Calculated properties

- orthorhombic Na2MgMn2P2F2 (space group #64): r2SCAN meta-GGA ΔEf -1.75 eV per atom